Calculated properties

- Cl2 adsorbed on silanol-terminated α-quartz SiO2(0001), 9.7 geminal Si–OH nm⁻², not dissociated, surface concentration 0.70E14 cm-2: r2SCAN+rVV10 (remark: this method missed its lab check) E_ads (negative for stable adsorption) -0.28 eV